DFT results

Calculations on Cs2(N3)I (space group P4/mbm, no. 127) with r2SCAN shifted to the HSE06 gap with spin–orbit coupling yield a threshold energy for direct absorption of 1 per micrometer of 5.39 eV, a calculated excess of the optical onset over the energy gap of 0.21 eV, a threshold energy for direct absorption of 10 per micrometer of 5.71 eV, a direct absorption coefficient at 589 nm of 0.00 per μm and a photovoltaic efficiency limit of a 0.5 μm film from direct optical transitions of 0.0 %.